According to vdW-DF-cx, tetragonal CHN (pressurized to 1 GPa) has a volume of 11.7 Å3/atom.
At the MACE-MPA-0 (machine-learned potential) level, La2Cd2Ge (space group #63) (+1.5% strain applied along the [100] axis) shows a volume of 28.7 Å3/atom.
According to Stillinger-Weber (force field), Hg4SSe2Te (space group #5) has a volume of 28.6 Å3/atom.
According to SevenNet-0 (machine-learned potential), Sr5Bi2OTe (space group #123) has a volume of 33.9 Å3/atom.